[HSE06-D3(BJ)//r²SCAN+rVV10] otherwise adsorbate-free Si(001)-(2×1) capped by one monolayer of Ge, reaction SiHCl* → SiH* + Cl* (decomposition of an adsorbed fragment; the group's Cl moves to a surface Ge atom that is three or more bonds from its site) bridging neighbouring atoms of two dimers in one row (Ge and Ge), surface cell area 2.36 nm² (remark: not checked against measurements; the reference surface relaxed to a lower form): ΔrE = 0.31 eV
[rev-vdW-DF2] reaction Mo((CH3)3CN)2* → Mo((CH3)3CN)* + (CH3)3CN* on Mo/N-terminated β-Mo2N(001) (remark: this method puts whole depositions too far uphill; the program warned about an electronic state): ΔE of reaction with adsorbates at infinite separation = 1.20 eV
[r²SCAN+rVV10//rev-vdW-DF2] reaction Hf(N(CH3)2)3(NH2)(Cp)* → Hf(N(CH3)2)2(NH2)(Cp)* + N(CH3)2* on Hf/N-terminated HfN(100) (remark: this method puts whole depositions too far uphill): ΔE of reaction with adsorbates at infinite separation = -0.63 eV
[rev-vdW-DF2] loss of one H atom from adsorbed CH3CCH2 to the surface, forming CH3CCH* and H*, on Al-terminated NiAl(100) (remark: not checked against measurements): ΔE of reaction with adsorbates at infinite separation = -0.35 eV
[r²SCAN+rVV10//rev-vdW-DF2] the reaction CH2CHCC* → CHCHCC* + H* on Si/Ti-terminated Ti5Si3(0001) (remark: not checked against measurements; run without spin, with rev-vdW-DF2's change with spin added; the program warned about an electronic state): ΔE of reaction with adsorbates at infinite separation = -0.82 eV
[rev-vdW-DF2] CH3N* → CH3* + N* on Al/Ru-terminated RuAl(110) (remark: not checked against measurements): ΔE of reaction with adsorbates at infinite separation = 0.04 eV
[r²SCAN+rVV10] a-Al2O3 with 7.2 F atoms/nm², etch step *AlF + *O + HF(g) + H2O(g) → *AlF-F + *O-H + H2O(g) (HF splitting its H-F bond over AlF and O, with H2O as the proton's relay), one Al at the site, pre-reaction Al–F 1.78 Å, Al–O 1.80/1.88/1.88/1.88 Å, 1.11 nm² supercell (remark: not checked against measurements; a surface atom is also pulled from its site; one patch of a glass that a learned potential made; one site of one small amorphous model; the surface is metastable, as it has a lower form): reaction energy from separated reactants to separated products = -1.40 eV, energy change on forming the adsorbed products from the separated reactants = -2.42 eV, E_des of the gaseous product = 1.03 eV
[PBE0-D3(BJ) on r²SCAN+rVV10 geometries] Si40O70 model of amorphous SiOₓ with x = 1.75, reaction Si-O + HCl → Si-Cl + H-O of one molecule with one Si-O bond, single typical bond, r = 1.62 Å, nearest neighbors 3 O + 1 Si for the attacked Si and 2 Si for the leaving O, θ(Si–O–Si) = 156° (remark: the same calculation in r2SCAN+rVV10 missed its lab check on reaction energies; the glass is a bond-switching model): overall reaction energy from the free gas molecule and guest-free glass to the product (negative if downhill) = 1.01 eV
[rev-vdW-DF2//r²SCAN+rVV10] bare rutile GeO2(110) slab, etch step *GeCl2 + HCl(g) → *GeCl2-Cl + H (on 1 O) (HCl splitting its H-Cl bond; once the site has reacted with 2 HCl), 1.07 nm² supercell (remark: not checked against measurements; other bonds change too; sensitive to the slab's thickness): energy of reaction (infinitely separated reactants to product) = -0.63 eV
[r²SCAN+rVV10//rev-vdW-DF2] reaction CN* → C* + N* on Ru/Si-terminated CsCl-type RuSi(110) precovered with 14.4 Si per nm², 0.97 nm² surface supercell (remark: not checked against measurements; the surface itself rearranges; an adsorbed state may be short-lived): ΔE of reaction with adsorbates at infinite separation = -1.35 eV
[RPBE//r²SCAN+rVV10] hydroxylated rutile SnO2(110) with 4.7 terminal OH and 4.7 bridging OH per nm², reaction O-H* + Sn(hmds)2 → O-Sn(hmds)* + SiMe3(NHSiMe3) (first ligand exchange; hmds = bis(trimethylsilyl)amido), surface cell area 1.29 nm² (remark: not checked against measurements; other bonds change too; sensitive to the slab's thickness): reaction energy from separated reactants to separated products = -0.01 eV, pre-desorption reaction energy, from separated reactants to adsorbed products = 0.97 eV, desorption energy of the volatile product = -0.98 eV
[rev-vdW-DF2] the reaction CH3CH2I* → C2H5* + I* on Mo(110) precovered with 2.3 (Cp) per nm², 1.75 nm² cell (remark: not checked against measurements): ΔE of reaction with adsorbates at infinite separation = -2.14 eV
[optB88-vdW//rev-vdW-DF2] reaction Al(N(CH3)2)(dmap)* → Al(dmap)* + N(CH3)2* on Al/Cu-terminated η2-CuAl(001) (axes b < c < a), dmap: 1-dimethylamino-2-propoxide (remark: this method puts whole depositions too far uphill): ΔE of reaction with adsorbates at infinite separation = 0.38 eV
[optB88-vdW//rev-vdW-DF2] the reaction N2H4* → NH2NH* + H* on Ir(111) precovered with 1.9 acac per nm², 1.61 nm² cell, acac: acetylacetonate (remark: not checked against measurements): ΔE of reaction with adsorbates at infinite separation = 0.00 eV
[RPBE//rev-vdW-DF2] SiH3CH3* → SiH2CH3* + H* over Si-terminated CoSi2(111) in the presence of 3.6 CO per nm², 1.12 nm² surface supercell (remark: not checked against measurements): ΔE of reaction with adsorbates at infinite separation = -0.18 eV
[optB88-vdW//rev-vdW-DF2] SiH4* → SiH3* + H* on tetragonal MoSi2(112), Si-terminated, 2.4 (CH3)3CN nm⁻² precoverage, 1.65 nm² surface supercell (remark: not checked against measurements): ΔE of reaction with adsorbates at infinite separation = -0.76 eV